formula, space group, case, functional, remark, result
BaSrZn2Ge2, P-3m1, -, MACE-MPA-0 (machine-learned potential), -, bulk elastic modulus 44 GPa
InGa2BSb4, Pm, +1% biaxial strain in the (001) plane, MACE-MPA-0 (machine-learned potential), without LO-TO splitting, top zone-centre optical mode 410 cm⁻¹
Sr2SbBr, I41/amd, -, GGA-PBEsol, doubtful, static k value 14.6
GaLuCaSi, Amm2, -, mBEEF, doubtful: it includes the strain energy of another functional's geometry, ΔEf -0.54 eV/atom